First-principles data

When InGa2Al2P5 [R3m] is calculated with PBEsol, the harmonic mean of the directional hole effective masses is 0.302 m₀, the G_Hill is 44.56 GPa, the Hill Young's modulus E_H is 113.0 GPa, the elastic constant C11 is 147.3 GPa and the elastic constant C12 is 50.50 GPa.
When RbSc2Cl7 [Cmmm] is calculated with r²SCAN (remark: doubtful), the harmonic mean of the directional hole effective masses is 2.158 m₀.
When Ag2ZnTiS4 [I-4] is calculated with PBEsol, the harmonic mean of the directional hole effective masses is 0.961 m₀, the G_Hill is 14.02 GPa, the Hill Young's modulus E_H is 39.48 GPa, the elastic constant C11 is 86.93 GPa and the elastic constant C12 is 65.91 GPa.
When MgCdZn2S4 [Cm] is calculated with PBEsol, the harmonic mean of the directional hole effective masses is 0.422 m₀, the G_Hill is 24.34 GPa, the Hill Young's modulus E_H is 65.24 GPa, the maximum zone-centre phonon frequency ω_max of the modelled cell is 350.7 cm-1, the ΔH_mix relative to CdZnS2 (Cm) and MgZnS2 (Cm) is 0.331 meV per atom and the isotropic Poisson ratio (VRH) is 0.340.
We ran r²SCAN on MgCdHgTe3 [Cm] and found that its harmonic mean of the directional hole effective masses is 0.254 m₀.
We ran r²SCAN on PbWO5 [Cm] (remark: doubtful) and found that its harmonic mean of the directional hole effective masses is 1.878 m₀.
When HgMg3STe3 [P3m1] is calculated with r²SCAN, the harmonic mean of the directional hole effective masses is 0.276 m₀.
When Ga2Al3As5 [R3m] is calculated with PBEsol, the harmonic mean of the directional hole effective masses is 0.165 m₀, the G_Hill is 40.96 GPa, the Hill Young's modulus E_H is 103.1 GPa, the elastic constant C11 is 133.4 GPa and the elastic constant C12 is 44.01 GPa.